With PET-OMat-S (machine-learned potential), we obtain for ordered PbS0.5Se0.5 (space group R-3m) (under 4.5 GPa) (remark: without LO-TO splitting) a highest Γ-point phonon frequency of 202 cm⁻¹.